When the etch step (*O)3SiF + H2O(g) + H2O(g) → (*O)2SiF(OH) + *OH + H2O(g) (H2O breaking the Si-O back bond, with a second H2O as the proton's relay) on hydroxylated (101) face of α-cristobalite (SiO2) bearing 4.9 Q³ silanols per nm² (in-plane cell area of 1.63 nm²) is calculated with HSE06-D3(BJ)//r2SCAN+rVV10 (remark: not checked against measurements), the ΔE_ads of the co-adsorbed reactant pair (negative if favorable) is -1.13 eV, the ΔE (separated reactants → separated products) is 0.36 eV, the reaction energy E_rxn (separated reactants to separated products, best of the sites sampled) is -0.07 eV and the ΔE (separated reactants → adsorbed products) is -0.05 eV.